DFT results

HSE06+D3(BJ) run on InAl₂S₃ (space group C2/m) finished: lowest optical phonon at the zone centre (negative if imaginary) = 61.22 cm⁻¹
PBEsol run on BaSiO₃ (barium metasilicate) (space group Pm3̄m), same cell size and shape as SrSiO₃ finished: lowest optical phonon at the zone centre (negative if imaginary) = 304.4 cm⁻¹
r²SCAN run on Ba2AuP (space group Fm-3m), +1.5% biaxial strain in the (111) plane finished: lowest optical phonon at the zone centre (negative if imaginary) = 58.33 cm⁻¹, mean electronic relative permittivity = 14.50, long-wavelength refractive index (mean over directions) = 3.808
r²SCAN run on Ba₂Bi₂O₂S₃ (space group C2/m), -2.25% (100) biaxial strain finished: lowest optical phonon at the zone centre (negative if imaginary) = 47.39 cm⁻¹, mean electronic relative permittivity = 6.924, long-wavelength refractive index (mean over directions) = 2.631